DFT results

CH3CH2OH* → CH3CH2O* + H* step on ruthenium(0001) carrying 3.1 preadsorbed N,N'-dimethylacetamidinate (Me-amd) ligands per nm², 1.59 nm² cell, Me-amd: N,N'-dimethylacetamidinate; r2SCAN+rVV10//rev-vdW-DF2 (remark: the same calculation in rev-vdW-DF2 missed its lab check on clean surfaces' barriers; any barrier to entering the layer is left out); ETS relative to the gas-phase reactant 0.06 eV
reaction Ir(MeCp)(chd)* → Ir(MeCp)* + chd* on Ir(211) precovered with 5.5 H per nm², 1.82 nm² cell, chd: 1,3-cyclohexadiene; RPBE//rev-vdW-DF2; ETS relative to the gas-phase reactant 0.03 eV
the reaction Mo(CO)6* → Mo(CO)5* + CO* on Mo(110) precovered with 9.1 CO per nm², 1.75 nm² cell; r2SCAN+rVV10//rev-vdW-DF2 (remark: the same calculation in rev-vdW-DF2 missed its lab check on clean surfaces' barriers; any barrier to entering the layer is left out); ETS relative to the gas-phase reactant -2.17 eV
CH3OH* → CH2OH* + H* step on rhodium(111) carrying 2.5 preadsorbed N,N'-dimethylacetamidinate (Me-amd) ligands per nm², 1.57 nm² cell, Me-amd: N,N'-dimethylacetamidinate; r2SCAN+rVV10//rev-vdW-DF2 (remark: the same calculation in rev-vdW-DF2 missed its lab check on clean surfaces' barriers; any barrier to entering the layer is left out; the slab's lower magnetic state isn't used); ETS relative to the gas-phase reactant -0.06 eV